Calculated properties

Calculations on half-Heusler RuVSb in F-43m, cubic with DFT-r2SCAN yield a cv at 298 K of 0.253 J/(g K).
Calculations on C14 Laves phase Tc2Th with PBEsol+SOC yield a plasma frequency of 3.5 eV, an RMS Fermi speed of 0.33 ×10⁶ m/s, a logarithmic moment ωln of the Eliashberg function of 10 meV, a λ-weighted rms phonon frequency √⟨ω²⟩ of 14 meV, an electron-phonon coupling constant λ times mean square phonon energy of 130 meV² and a phonon energy at 50% of the integrated e-ph coupling strength λ of 11 meV.
With PBEsol+SOC, we obtain for TaTi7N8 in Fm-3m, cubic an electron-phonon interaction constant λel-ph of 0.81, a Σλ_ν/λ for the three lowest phonon branches (ν = 1–3) of 8 %, a SC transition temperature (Tc) of 13 K, a superconducting critical temperature Tc (anisotropic calculation) of 14 K, a McMillan superconducting critical temperature of 14 K and a superconducting transition temperature from the Allen–Dynes formula of 15 K.
With r2SCAN+rVV10, we obtain for LuRbSe2 in R-3m, rhombohedral an upper limit of the phonon spectrum of 204 cm⁻¹, a highest Γ-point LO phonon wavenumber of 204 cm⁻¹, an average phonon frequency ⟨ω⟩ of 115 cm⁻¹, a first-moment Debye temperature of 220 K, a largest frequency gap in the phonon band structure of 0 cm⁻¹ and a zero-point energy correction of 21.3 meV per atom.